Calculated properties

Formula  Method  Remark  Result
amorphous hafnium barium oxide (Hf₀.₈₉Ba₀.₁₁O₁.₈₉)  r²SCAN with HSE06's shift  a learned potential made the glass  computed optical band gap Eg from the Tauc plot 5.58 eV; index of refraction at 633 nm 2.021
amorphous hafnium barium titanium aluminum oxide (Ba/(Hf+Ba+Ti+Al) = 0.3, Ti/(Hf+Ba+Ti+Al) = 0.13, Al/(Hf+Ba+Ti+Al) = 0.08)  r2SCAN meta-GGA  a learned potential made the glass  static relative permittivity εr 15.0
amorphous Te-Ge-Sb (31 at.% Ge and 15 at.% Sb, balance Te)  r2SCAN meta-GGA  a learned potential made the glass  static relative permittivity εr 32.5
amorphous Se-Sb-S (40 at.% Sb and 6 at.% S, balance Se)  r²SCAN with HSE06's shift  a learned potential made the glass; this method failed a lab check: Tauc gap, between like materials  computed optical band gap Eg from the Tauc plot 1.42 eV
amorphous Si₀.₆₈₅C₀.₀₇₆N₀.₂₃₉:H (8 at.% H, 2.537 g/cm3)  r2SCAN meta-GGA  a learned potential made the glass  static relative permittivity εr 13.2
amorphous Hf50Ti39Al11 oxide  r2SCAN meta-GGA  a learned potential made the glass  static relative permittivity εr 21.9
amorphous hafnium niobium silicon oxide (Nb/(Hf+Nb+Si) = 0.17, Si/(Hf+Nb+Si) = 0.15)  r²SCAN with HSE06's shift  a learned potential made the glass  computed optical band gap Eg from the Tauc plot 4.54 eV; index of refraction at 633 nm 2.022
amorphous aluminum zirconium hafnium oxide (Zr/(Al+Zr+Hf) = 0.37, Hf/(Al+Zr+Hf) = 0.24)  r²SCAN with HSE06's shift  a learned potential made the glass  computed optical band gap Eg from the Tauc plot 5.39 eV; index of refraction at 633 nm 2.012
amorphous tin indium zirconium oxide (In/(Sn+In+Zr) = 0.37, Zr/(Sn+In+Zr) = 0.19)  r²SCAN+rVV10  a learned potential made the glass  material density 6.552 g/cm^3; E 128 GPa; average cation coordination number 6.00; mean bond length 2.122 Å; formation energy per atom -2.15 eV/atom
amorphous W-Si (36 at.% Si, balance W)  r2SCAN meta-GGA  a learned potential made the glass  material density 14.13 g/cm^3; mean coordination number ⟨r⟩ 12.2; mean bond length 2.786 Å; formation energy per atom 0.130 eV/atom
amorphous hafnium aluminum silicon oxide (Al/(Hf+Al+Si) = 0.27, Si/(Hf+Al+Si) = 0.08)  r²SCAN with HSE06's shift  a learned potential made the glass  computed optical band gap Eg from the Tauc plot 5.61 eV; index of refraction at 633 nm 1.951
amorphous Se-Ge-As-Sn (31 at.% Ge, 22 at.% As and 5 at.% Sn, balance Se)  r2SCAN meta-GGA  a learned potential made the glass  static relative permittivity εr 18.0